According to HSE06 on r2SCAN geometries, interstitial He at the Si core of the basal 90° Shockley partial in SiC (P63mc) (4H polytype, Burgers vector 1/3⟨1-100⟩, line along ⟨11-20⟩, glide plane (0001), core structure: glide set, with the single-period reconstruction, one defect per 12.3 Å of line) (remark: the same calculation in r2SCAN missed its lab check in Si; the clean core has a lower form, which was corrected for) has a defect–dislocation interaction energy, attraction counted as positive, Fermi energy 0.76 eV above the valence band edge of 0.59 eV and a defect–dislocation interaction energy, attraction counted as positive, Fermi energy 2.61 eV above the valence band edge of 0.59 eV.